Relaxed structures from a DFT study of interstitial H near the interface of Al2O3 on In0.5Ga0.5As(110)

They can include metastable forms and reference structures, such as a clean host or a free molecule. Learned potentials proposed many of the starting structures, and made any amorphous part.

A periodic cell (Al120As108Ga60H9In48O180, charge -1), relaxed in HSE06:
525
Lattice="11.849 12.4576 0 -11.849 12.4576 0 0.4713 -0.3127 30.4117" pbc="T T T"
As 1.63 4.117 0.185
As -4.446 8.228 0.18
As 1.649 8.211 0.195
As 7.372 8.25 0.2
As 1.668 16.582 0.154
As 1.65 20.682 0.205
As -10.194 12.442 0.319
As 1.653 12.425 0.319
As 7.82 16.568 0.417
Ga 3.097 6.149 0.48
As -3.968 16.559 0.49
Ga 3.118 18.643 0.499
Ga -2.9 6.403 0.613
Ga 9.102 14.343 0.591
Ga -2.856 9.978 0.735
Ga 8.964 10.025 0.711
Ga -2.724 14.313 0.685
Ga -2.911 18.918 0.654
Ga -9.104 10.295 0.838
Ga 2.747 10.28 0.832
As 7.771 12.268 0.826
As -4.051 12.238 0.864
Ga 2.785 14.548 0.867
Ga -9.077 14.567 0.902
H -3.239 12.24 2.144
H 8.593 12.297 2.102
In 0.26 4.111 2.402
In 0.305 8.186 2.445
In 0.254 16.582 2.363
In 0.295 20.671 2.446
In -5.752 8.193 2.461
In 6.097 8.203 2.484
In 0.212 12.336 2.51
In -11.665 12.353 2.493
In -5.699 16.604 2.524
In 6.149 16.607 2.492
As -1.345 2.021 2.605
As -1.385 6.174 2.551
As 4.478 6.154 2.564
As -7.405 10.244 2.611
As 4.437 10.245 2.614
As -7.354 14.559 2.645
As 4.489 14.562 2.626
As -1.383 18.646 2.567
As 4.473 18.61 2.587
As -1.378 22.692 2.639
As -1.355 10.219 2.655
In -5.972 12.382 2.707
In 5.872 12.384 2.687
As -1.306 14.468 2.659
As 1.726 4.102 4.611
Ga 3.161 6.135 4.648
Ga -2.785 6.174 4.621
As -4.191 8.231 4.587
As 1.77 8.201 4.624
As 7.66 8.231 4.603
As -10.1 12.387 4.622
As 1.761 12.383 4.637
Ga 9.029 14.462 4.629
As -4.154 16.552 4.639
As 1.721 16.566 4.583
As 7.688 16.552 4.615
Ga -2.783 18.634 4.642
As 1.762 20.667 4.624
Ga -8.751 10.295 4.691
Ga -2.821 10.298 4.66
Ga 3.102 10.289 4.697
Ga 9.024 10.304 4.656
As -4.216 12.387 4.679
As 7.624 12.389 4.664
Ga -8.752 14.493 4.709
Ga -2.814 14.461 4.661
Ga 3.095 14.499 4.695
Ga 3.154 18.601 4.66
As -1.456 2.008 6.709
In 0.138 4.087 6.688
As -1.453 6.163 6.714
As 4.492 6.153 6.728
In -5.768 8.229 6.685
In 0.143 8.232 6.672
In 6.086 8.226 6.701
As -7.356 10.315 6.724
As -1.445 10.321 6.711
As 4.498 10.311 6.728
In -11.698 12.401 6.695
In 0.152 12.398 6.7
As -1.45 14.466 6.732
In -5.757 16.543 6.723
In 0.141 16.547 6.672
In 6.091 16.546 6.704
As -1.45 18.623 6.729
As 4.489 18.612 6.731
In 0.138 20.698 6.674
As -1.45 22.784 6.711
In -5.775 12.402 6.782
In 6.072 12.404 6.771
As -7.373 14.477 6.771
As 4.475 14.482 6.757
As 1.714 4.094 8.789
Ga -2.813 6.166 8.796
Ga 3.091 6.165 8.769
As -4.177 8.243 8.77
As 1.724 8.245 8.761
As 7.676 8.242 8.785
Ga -8.752 10.318 8.764
Ga -2.814 10.323 8.774
Ga 3.101 10.315 8.765
Ga 9.034 10.327 8.778
As -10.121 12.399 8.787
As -4.179 12.403 8.846
As 1.734 12.398 8.786
As 7.666 12.406 8.837
Ga -8.76 14.482 8.834
Ga -2.809 14.473 8.816
Ga 3.089 14.485 8.822
Ga 9.04 14.474 8.798
As -4.18 16.543 8.815
As 7.669 16.545 8.798
As 1.711 16.552 8.779
Ga -2.812 18.622 8.811
Ga 3.087 18.624 8.768
As 1.72 20.704 8.761
As 4.476 6.165 10.817
In -5.784 8.235 10.839
As -7.355 10.326 10.794
As -1.465 10.331 10.837
As 4.497 10.324 10.795
As 4.473 18.623 10.81
As -1.469 22.791 10.845
In 0.141 -0.049 10.874
As -1.461 2.027 10.886
In 0.146 4.09 10.892
As -1.45 6.17 10.88
In 6.069 8.234 10.856
In 0.143 8.256 10.854
In -5.799 12.425 10.912
In 0.144 12.407 10.868
In 6.05 12.426 10.906
As -7.4 14.485 10.919
As -1.46 14.482 10.9
As 4.45 14.487 10.905
In -5.785 16.546 10.891
In 0.144 16.547 10.886
In 6.065 16.548 10.876
As -1.451 18.627 10.894
In 0.138 20.716 10.853
Ga -2.922 10.353 12.84
Ga -2.84 6.176 12.944
Ga 3.123 6.175 12.874
As -4.23 8.234 12.941
As 1.767 8.261 12.904
Ga -8.686 10.328 12.858
Ga 3.17 10.325 12.861
Ga 8.927 10.357 12.854
As -10.092 12.377 12.942
As 1.762 12.375 12.933
Ga 3.117 18.632 12.862
As 1.761 20.72 12.901
As 1.769 4.098 12.957
As 7.622 8.234 12.961
As -4.252 12.448 13.013
As 7.596 12.45 13.008
Ga -8.73 14.464 13.032
Ga -2.856 14.49 12.97
Ga 3.119 14.464 13.014
Ga 8.993 14.49 12.955
As -4.232 16.57 13.004
As 1.765 16.553 12.951
As 7.618 16.572 12.989
Ga -2.84 18.632 12.963
As -1.571 10.296 14.849
In 0.109 8.333 14.937
As -7.263 10.411 14.864
As 4.596 10.403 14.867
In 0.004 12.355 14.87
In 11.864 12.352 14.895
In 0.098 20.792 14.931
As -1.578 22.759 14.872
As -1.387 2.054 14.963
In 0.192 4.109 15.036
As -1.41 6.185 14.986
As 4.392 6.173 14.987
In -5.848 8.232 15.02
In 6.013 8.223 15.05
As -1.392 14.515 14.983
In 0.189 16.57 15.036
As -1.416 18.642 15.009
As 4.388 18.634 14.967
As 4.46 14.471 15.148
In -5.835 16.553 15.11
In 6.006 16.555 15.089
As -7.392 14.476 15.173
In -5.615 12.471 15.3
In 6.239 12.467 15.298
Ga 2.623 6.461 16.703
Ga -8.812 10.335 16.733
Ga 3.043 10.332 16.731
Ga 2.61 18.927 16.672
Ga -2.938 10.292 16.902
Ga 8.916 10.272 16.939
As -10.214 12.393 16.938
As 1.627 12.386 16.905
As 7.9 16.318 16.946
Ga -2.859 6.055 16.978
Ga 2.798 14.518 17.013
As -3.947 16.318 16.98
Ga -2.848 18.506 17.023
As -4.296 8.101 17.148
As 1.4 8.508 17.137
Ga -9.041 14.519 17.058
As 1.389 20.971 17.129
As 7.559 8.087 17.192
As 1.477 4.278 17.323
Ga 9.57 14.246 17.272
Ga -2.276 14.253 17.301
As 1.483 16.739 17.317
As -4.05 12.457 17.429
As 7.806 12.456 17.431
H -7.848 10.456 17.988
H 4.009 10.461 17.985
H 7.106 16.462 18.228
O -1.55 10.014 18.277
H -4.751 16.46 18.255
O 3.563 19.11 18.319
O -1.548 22.439 18.315
O -1.059 2.812 18.426
O 3.576 6.633 18.355
O -1.056 15.296 18.453
O -1.922 5.559 18.817
O 3.374 13.926 18.89
O -1.915 18.012 18.874
O 10.477 12.938 19.016
O -1.402 12.964 19.024
O -8.472 13.926 18.957
Al -0.571 4.436 19.054
O 4.944 16.536 19.131
Al -0.546 16.908 19.106
Al 10.951 11.338 19.231
Al -0.904 11.363 19.204
O -6.896 16.525 19.176
Al -9.768 12.605 19.316
Al 2.077 12.612 19.275
Al 3.768 5.286 19.441
Al 3.754 17.754 19.393
Al 3.835 7.847 19.599
Al 7.002 8.442 19.649
Al -4.85 8.462 19.597
O -6.724 9.036 19.568
O 5.134 9.024 19.585
Al 3.819 20.317 19.569
Al -2.151 9.131 19.706
O -3.848 9.895 19.675
O 8.007 9.873 19.708
O 0.755 11.199 19.718
O 0.761 23.639 19.745
O -3.127 7.688 19.827
Al -2.151 21.567 19.756
Al -0.698 1.822 19.945
O -3.131 20.122 19.909
Al -0.7 14.292 19.956
Al 3.989 15.157 19.985
O -5.628 11.597 20.098
O 6.229 11.578 20.058
Al -7.85 15.153 20.059
O 2.732 4.088 20.243
Al -2.903 6.056 20.204
O 3.162 11.283 20.223
O 2.739 16.556 20.225
O 1.091 1.36 20.311
O 2.262 8.375 20.335
Al -7.027 10.619 20.33
Al 4.821 10.623 20.312
O -8.683 11.275 20.251
O 1.084 13.832 20.261
Al -2.888 18.487 20.277
O 2.251 20.822 20.344
O 0.67 5.729 20.391
O -5.944 14.752 20.436
O 5.902 14.771 20.397
Al -5.642 16.466 20.433
Al 6.202 16.487 20.389
O 0.669 18.163 20.411
O -4.546 5.402 20.5
Al 1.847 10.116 20.509
O 4.477 18.969 20.512
Al 1.852 22.563 20.545
O 4.479 6.508 20.566
O -0.596 8.566 20.631
O -4.538 17.834 20.578
O -0.985 3.631 20.694
Al 6.279 13.147 20.747
O -0.942 16.06 20.742
O -0.605 21.005 20.695
O 10.033 10.744 20.779
O -1.819 10.755 20.752
Al -3.804 11.205 20.77
Al 8.052 11.205 20.777
Al -5.585 13.141 20.839
Al 0.744 7.415 20.879
Al 0.741 19.853 20.915
O -3.844 12.979 21.14
O 8.014 12.997 21.07
O 6.639 7.946 21.423
O -5.186 7.953 21.369
Al 1.591 4.64 21.476
Al 1.622 17.077 21.493
Al 5.898 6.309 21.649
Al 5.891 18.793 21.591
O -1.186 13.624 21.681
O 10.642 13.666 21.652
O 3.511 14.623 21.664
Al 1.83 1.832 21.834
O -2.091 5.981 21.822
Al 1.826 14.256 21.791
O -8.326 14.676 21.775
O -6.473 16.942 21.931
O 5.414 16.976 21.91
O -2.048 18.387 21.878
Al -0.698 9.953 21.951
Al -0.689 22.426 22
O 1.16 9.966 22.129
O -6.892 10.196 22.091
O 4.931 10.206 22.084
O -6.672 12.895 22.147
O 5.195 12.89 22.058
Al -1.73 4.249 22.178
Al -2.831 13.824 22.242
Al 8.983 13.906 22.181
O 1.177 22.428 22.165
Al -1.665 16.657 22.251
O -4.12 10.475 22.397
O 7.704 10.491 22.407
O 1.031 3.241 22.482
Al -5.431 9.255 22.536
O 1.102 15.662 22.521
Al 6.392 9.271 22.567
O -3.102 15.548 22.613
O 8.675 15.637 22.559
O 2.568 5.432 22.709
O 0.527 7.094 22.685
O 2.577 17.905 22.712
O 0.516 19.53 22.712
O 1.401 12.961 22.947
Al -1.266 7.151 22.988
Al 11.458 12.926 23.044
Al 4.773 14.446 22.988
Al -1.269 19.637 23.027
O -1.456 8.881 23.144
Al -0.384 12.861 23.052
O -10.44 13.082 23.076
Al -7.074 14.427 23.131
O 5.187 6.523 23.24
Al 4.711 11.624 23.215
O 5.139 19.07 23.15
O -1.439 21.376 23.229
Al 4.237 5.002 23.337
O -0.828 11.229 23.287
O 11.048 11.289 23.273
Al -7.142 11.593 23.271
Al 4.277 17.502 23.335
O -0.811 4.505 23.638
O 8.821 12.972 23.645
Al 1.944 9.663 23.689
O -2.929 12.861 23.726
O -0.762 16.807 23.735
Al 1.963 22.144 23.732
O 2.873 8.184 23.805
O 2.825 20.62 23.823
Al 1.914 6.632 23.9
Al 7.901 11.463 23.924
O 6.378 14.452 23.878
Al 1.902 19.07 23.916
Al -3.919 11.354 23.965
O -5.419 14.399 23.976
O 4.212 15.887 24.034
O 3.166 10.911 24.108
O 4.044 13.205 24.144
Al -4.194 15.673 24.117
Al 7.532 15.775 24.092
Al 0.245 3.068 24.219
O -5.742 8.724 24.163
O 6.01 8.738 24.182
O -8.552 10.784 24.156
O -5.619 11.662 24.197
O 6.198 11.709 24.167
O -7.538 15.898 24.189
O -0.832 1.614 24.287
O -7.823 13.203 24.257
Al 0.415 15.45 24.31
Al 4.502 7.636 24.416
O -0.681 13.975 24.375
Al 4.469 20.119 24.384
Al 2.309 13.034 24.483
O -1.804 6.77 24.62
Al -1.149 10.01 24.576
Al -9.55 13.356 24.641
O -4.704 17.19 24.625
O 6.861 17.227 24.644
O -1.779 19.118 24.603
Al -1.14 22.583 24.621
O 3.486 6.046 24.895
O 0.676 9.656 24.881
O -2.996 10.233 24.95
O 3.558 18.485 24.897
O 0.697 22.224 24.919
O 8.962 10.624 24.987
O 2.013 14.7 24.964
O 1.736 2.461 25.086
Al -0.724 5.396 25.244
H 8.351 8.41 25.163
Al 9.384 13.739 25.192
Al 5.931 13.137 25.26
Al -2.327 13.651 25.258
O 8.748 15.399 25.33
Al -0.707 17.793 25.276
O 0.844 6.393 25.354
Al -5.844 13.033 25.356
O -3.033 15.268 25.399
O 0.853 18.836 25.389
Al 3.643 15.266 25.573
O -0.073 3.847 25.809
Al 6.699 8.381 25.842
Al -5.337 8.497 25.879
Al 3.299 11.037 25.943
Al -8.526 11.099 25.937
O 7.644 12.985 25.931
O 0.171 16.287 25.87
O -9.777 12.34 26.038
O 2.022 12.255 26.028
O -4.104 12.804 25.999
Al -7.386 15.751 25.959
O -4.376 7.008 26.085
O -7.072 8.185 26.097
Al -2.74 19.587 26.09
Al -2.635 7.048 26.177
O 4.894 7.957 26.169
O -1.08 10.287 26.349
O -6.907 11.533 26.342
O 4.897 11.493 26.274
O 4.947 14.27 26.334
Al -4.927 17.585 26.282
Al 6.798 17.759 26.287
O -4.481 19.248 26.42
O -1.087 22.655 26.419
O -6.603 14.264 26.484
O 5.24 4.808 26.585
Al 3.715 5.651 26.603
Al 3.733 18.08 26.627
Al 1.347 3.398 26.745
O 2.534 9.671 26.744
Al 0.65 9.9 26.739
Al 8.943 10.047 26.741
O 2.937 16.461 26.729
O 2.998 4 26.758
O -1.721 5.676 26.761
Al -2.865 10.066 26.78
O 10.023 13.857 26.829
O -1.751 18.144 26.75
O 2.523 22.229 26.813
Al 0.651 22.382 26.778
O -4.73 9.8 26.899
O 7.101 9.803 26.855
O -1.746 13.79 26.908
Al 1.161 6.75 27.124
Al 8.937 15.502 27.134
O 5.319 17.902 27.068
Al 1.133 19.254 27.133
Al -2.882 15.395 27.194
Al 1.269 16.124 27.247
O -2.414 8.363 27.314
O 2.891 6.959 27.447
O 2.853 19.434 27.408
O -2.467 20.804 27.377
Al 3.764 8.551 27.454
O -4.197 16.586 27.549
O 7.662 16.739 27.475
Al 3.694 21.037 27.482
O 0.306 8.239 27.559
Al 5.755 10.716 27.618
O 0.303 20.719 27.608
O 0.912 1.928 27.736
Al -6.099 10.692 27.691
Al 7.904 12.786 27.681
O 0.756 5.185 27.817
Al -3.909 12.693 27.767
Al -10.091 12.764 27.829
Al 1.745 12.757 27.81
O 0.936 14.419 27.824
O 0.513 11.409 27.949
O 9.045 11.445 27.936
O 0.684 17.715 27.943
O 0.493 23.904 27.932
O -2.748 11.384 28.017
Al 4.938 13.637 28.069
Al -0.791 1.852 28.169
O 3.374 12.97 28.246
Al -6.851 13.571 28.182
O -1.509 3.479 28.293
Al -0.934 5.144 28.272
O 6.266 12.314 28.255
O -8.448 12.984 28.262
Al -0.762 14.28 28.263
O 8.013 14.426 28.263
O -1.468 15.931 28.297
Al -1.068 17.665 28.301
O 4.722 9.587 28.421
O -5.54 12.244 28.371
O -3.756 14.316 28.359
O -7.125 9.547 28.461
Al -1.165 8.198 28.618
Al -1.212 20.698 28.615
Al 10.695 11.457 28.718
Al -1.092 11.426 28.803
Al 6.924 15.739 28.85
O 5.405 14.985 29.032
Al -4.842 15.614 28.982
O -6.39 14.92 29.152
O -1.292 6.533 29.324
O 10.683 13.157 29.44
O -1.341 19.036 29.367
O -1.217 9.755 29.505
O -1.117 13.118 29.52
O -1.263 22.269 29.492
H 4.613 5.833 29.689
H 4.664 18.335 29.762
